First-principles data

Task: estimate the DFT-r2SCAN result for Au_Hf in m-hafnium oxide (net spin 1 μB at charge -2 and 0 μB at charge -3) (remark: it has rearranged away from the named sites; such values missed their lab check).
Answer: relaxation energy in charge state -2, from the equilibrium geometry of charge state -3 1.93 eV and relaxation energy in charge state -3, from the equilibrium geometry of charge state -2 1.54 eV